DFT results

Rb<sub>2</sub>TeO<sub>2</sub>F<sub>4</sub>(101) (I4/m), 5.1 Å thick; HSE06; computed band gap 5.5 eV
IrRuSrO<sub>6</sub> (P312); SCAN+rVV10 (remark: doubtful); largest spin moment on one atom 1.643 μB
AuCuO<sub>2</sub>(10-10) (P6<sub>3</sub>/mmc), 10.3 Å thick; r2SCAN; magnetic moment 0.0 μB/atom
Sn<sub>6</sub>Fe<sub>6</sub>Sc (P6/mmm), bismuth atom occupying a tin lattice site (BiSn) (site 3 of 3), 1-in-18 replacement; PBEsol; lattice constant a 5.295 Å; lattice constant c 8.751 Å; mean distance from the doped site to its 8 nearest neighbours 2.833 Å; change in volume per atom 0.588 %
AlDy, (110)-oriented film, ~10 Å thick, outermost Dy replaced by Lu; PBEsol; magnetic moment 1.2 μB/atom
Ta<sub>2</sub>SrBa<sub>3</sub>O<sub>9</sub> (P-3m1), rubidium atom occupying a barium lattice site (RbBa) (12-fold site), dopant: Rb, 16.7%; TASK; net spin moment of the cell 1 μB; largest spin moment on one atom 0.105 μB
GaNbHf<sub>2</sub>(110) (P4/mmm), 9.7 Å thick; HSE06; computed band gap 0.0 eV
PdBaP (P-6m2); PBEsol; density of states within about 0.2 eV of the Fermi level 0.570 states/eV per atom; mean Fermi velocity 4.728 10⁵ m/s; shear modulus (Hill average) 28.02 GPa; Young's modulus (Hill average) 74.94 GPa; elastic constant C11 128.9 GPa; elastic constant C12 84.46 GPa
CuMoO4-III (P-1), Ru substituting for Cu, 1 in 4; HSE06 (remark: not the ground state); net spin moment of the cell 3 μB; largest spin moment on one atom 0.701 μB
HfAs(001) (Cmcm), 17.5 Å thick; r2SCAN+SOC; work function 3.3 eV
AgScTe<sub>2</sub>(10-10) (P-3m1), 10.8 Å thick; r2SCAN+D3(BJ)-ATM; surface energy 0.6 J/m2
NbTaC (P3m1); PET-OMAD-S (machine-learned potential); bulk modulus 210 GPa
MgYPd5P2 (P4/mmm); r2SCAN+rVV10; density of states within about 0.4 eV of the Fermi level 0.246 states/eV per atom
L12 Cu<sub>3</sub>Au, indium atom occupying a gold lattice site (InAu), 1-in-8 replacement; PET-OMat-S (machine-learned potential); substitution energy 0.4 eV
YLa<sub>2</sub>MgO (P4/mmm), nitrogen atom occupying an oxygen lattice site (NO), 1-in-6 replacement; HSE06; substitution energy 2.6 eV
CsCaBr3 (Cmcm), (110) surface, 12.4 Å film; r2SCAN; electron affinity 1.7 eV
Al<sub>3</sub>Hf<sub>2</sub>Sc (Imma); OFR2; density of states within about 0.4 eV of the Fermi level 0.740 states/eV per atom
rock-salt PbTe (Fm-3m); r2SCAN; bulk modulus 42 GPa [measured: bulk modulus 41 GPa (rock-salt)]
MnSi2 (I4/mmm); r2SCAN; magnetic moment 0.3 μB/atom
MgLiH<sub>3</sub> (R-3); LAK (remark: doubtful); hole mass (harmonic mean over directions) 1.268 m_e
AlCu<sub>2</sub>Pt(010) (C2/m), 4.2 Å thick; PBEsol; surface energy 2.1 J/m2
TiNbV (P4/nmm), (110) surface, 4.5 Å film; r2SCAN+rVV10; density of states within about 0.2 eV of the Fermi level 1.529 states/eV per atom
Lu<sub>2</sub>CaO<sub>4</sub> (Fd-3m), neutral calcium antisite on the lutetium site (CaLu), 28-atom cell, μ<sub>i</sub> = μ<sub>i</sub>(pure element); r2SCAN; formation energy 4.1 eV
ordered In<sub>0.5</sub>Al<sub>1.5</sub>BAs<sub>3</sub> (P1), mercury atom occupying a boron lattice site (HgB) (site 1 of 2), 1-in-4 replacement; MS1 (remark: doubtful: it includes the strain energy of another functional's geometry); substitution energy -0.8 eV